First-principles data

1. BaCu10O6 in P42212: r2SCAN+U shear modulus 7 GPa, elastic modulus 21 GPa
2. ScSbO4 in P21/c, (001) surface: r2SCAN surface energy γ 1.38 J m⁻²